crystal & space group & system & functional & result \\
\hline
Ru$_4$VTi$_3$ & P4/mmm, no. 123 & - & MACE-MPA-0 (machine-learned potential) & Voigt–Reuss–Hill shear modulus 96.20 GPa; Hill-averaged Young's modulus 254.6 GPa; second-order elastic constant C$_{11}$ 379.8 GPa; second-order elastic constant C$_{12}$ 170.0 GPa; second-order elastic constant C$_{13}$ 165.2 GPa; second-order elastic constant C$_{33}$ 402.5 GPa \\
NbAlCN & P$\bar{6}$m2, no. 187 & - & PET-MAD-S 1.6 (machine-learned potential) & Voigt–Reuss–Hill shear modulus 154.3 GPa; Hill-averaged Young's modulus 381.7 GPa; second-order elastic constant C$_{11}$ 475.5 GPa; second-order elastic constant C$_{12}$ 152.4 GPa; second-order elastic constant C$_{13}$ 90.70 GPa; second-order elastic constant C$_{33}$ 556.4 GPa \\
CuPd$_7$ & I4/mmm, no. 139 & - & SevenNet-l3i5 (machine-learned potential) & Voigt–Reuss–Hill shear modulus 50.26 GPa; Hill-averaged Young's modulus 136.3 GPa; second-order elastic constant C$_{11}$ 190.9 GPa; second-order elastic constant C$_{12}$ 142.3 GPa; second-order elastic constant C$_{13}$ 141.4 GPa; second-order elastic constant C$_{33}$ 189.8 GPa \\
ZnCdLa$_2$As$_2$O$_2$ & P$\bar{4}$m2, no. 115 & - & MACE-MPA-0 (machine-learned potential) & Voigt–Reuss–Hill shear modulus 31.87 GPa; Hill-averaged Young's modulus 83.67 GPa; second-order elastic constant C$_{11}$ 149.0 GPa; second-order elastic constant C$_{12}$ 59.27 GPa; second-order elastic constant C$_{13}$ 52.88 GPa; second-order elastic constant C$_{33}$ 79.07 GPa \\
Cu$_4$Cr & I4/m, no. 87 & - & MACE-MPA-0 (machine-learned potential) & Voigt–Reuss–Hill shear modulus 37.42 GPa; Hill-averaged Young's modulus 102.0 GPa; second-order elastic constant C$_{11}$ 163.7 GPa; second-order elastic constant C$_{12}$ 96.82 GPa; second-order elastic constant C$_{13}$ 115.8 GPa; second-order elastic constant C$_{33}$ 131.3 GPa \\
In2Se3S2 & Cm & - & PET-OMAD-S (machine-learned potential) & Voigt–Reuss–Hill shear modulus 20.66 GPa; Hill-averaged Young's modulus 48.90 GPa; Poisson's ratio ν$_H$ in the Hill approximation 0.183; polycrystalline longitudinal sound velocity 3.261 km s⁻¹; polycrystalline transverse sound velocity 2.031 km s⁻¹; Debye temperature (elastic) 227.5 K \\
TiCdRb$_2$O$_4$ & I$\bar{4}$, no. 82 & cell parameters taken from K$_2$CdTiO$_4$ & r2SCAN & Voigt–Reuss–Hill shear modulus 9.29 GPa; Hill-averaged Young's modulus 26.54 GPa; second-order elastic constant C$_{11}$ 131.6 GPa; second-order elastic constant C$_{12}$ 65.23 GPa; second-order elastic constant C$_{13}$ 64.42 GPa \\
Cu$_3$PTe$_4$ & I$\bar{4}$2m, no. 121 & - & PET-MAD-S 1.6 (machine-learned potential) & Voigt–Reuss–Hill shear modulus 22.57 GPa; Hill-averaged Young's modulus 59.79 GPa; second-order elastic constant C$_{11}$ 76.09 GPa; second-order elastic constant C$_{12}$ 49.15 GPa; second-order elastic constant C$_{13}$ 47.11 GPa; second-order elastic constant C$_{33}$ 73.24 GPa \\
ZrVCu2Sn4 & P4mm & - & PET-OMat-S (machine-learned potential) & Voigt–Reuss–Hill shear modulus 33.39 GPa; Hill-averaged Young's modulus 88.72 GPa; second-order elastic constant C$_{11}$ 134.6 GPa; second-order elastic constant C$_{12}$ 67.76 GPa; second-order elastic constant C$_{13}$ 60.58 GPa; second-order elastic constant C$_{33}$ 130.2 GPa \\
Cu$_7$Ag & P$\bar{6}$m2, no. 187 & - & SevenNet-0 (machine-learned potential) & Voigt–Reuss–Hill shear modulus 19.36 GPa; Hill-averaged Young's modulus 54.87 GPa; second-order elastic constant C$_{11}$ 158.4 GPa; second-order elastic constant C$_{12}$ 112.5 GPa; second-order elastic constant C$_{13}$ 58.63 GPa; second-order elastic constant C$_{33}$ 219.7 GPa \\
Ni$_4$Ag$_5$ & I4/mmm, no. 139 & - & EAM (force field) & Voigt–Reuss–Hill shear modulus 31.38 GPa; Hill-averaged Young's modulus 85.53 GPa; second-order elastic constant C$_{11}$ 129.4 GPa; second-order elastic constant C$_{12}$ 78.74 GPa; second-order elastic constant C$_{13}$ 99.78 GPa; second-order elastic constant C$_{33}$ 123.6 GPa \\
ZrV2C & Cmcm & - & MACE-MPA-0 (machine-learned potential) & Voigt–Reuss–Hill shear modulus 72.38 GPa; Hill-averaged Young's modulus 192.4 GPa; Poisson's ratio ν$_H$ in the Hill approximation 0.329; polycrystalline longitudinal sound velocity 6.556 km s⁻¹; polycrystalline transverse sound velocity 3.308 km s⁻¹; Debye temperature (elastic) 471.2 K \\